DFT results

PBE0-D3(BJ)/SMD//B3LYP-D4 predicts that the aqueous cleavage of the Si-H bond of Si(SiH3)(CH3)(OH)-H (a cluster model of silicon with carbon) by HF2⁻ (3 further explicit waters, etchant at 1 mol/L, associative path) (remark: this method missed its lab check) has a G_rel of the reactant complex (RC) at 25 °C, with the infinitely separated reactants set to zero of 19.3 kJ mol⁻¹, a first transition-state Gibbs energy referenced to infinitely separated reactants (silicon–fluorine bond formation and 2 hydrogen transfers, 25 °C) of 63.3 kJ mol⁻¹, a G(adduct intermediate) − G(separated reactants) at 25 °C of 48.0 kJ mol⁻¹, a free energy of the Si–H cleavage/H-transfer transition state TS2 at 25 °C relative to the reactants at infinite separation of 61.6 kJ mol⁻¹ and a G(product complex) − G(separated reactants) at 25 °C of -62.5 kJ mol⁻¹.
RPBE//rev-vdW-DF2 predicts that the dissociation of CH₃C(CH₃)N* into CH₃C(CH₂)N* and H* on Si-terminated hexagonal MoSi₂(101̄1) (remark: not checked against measurements) has a reaction energy at infinite separation of the adsorbed species of 0.34 eV.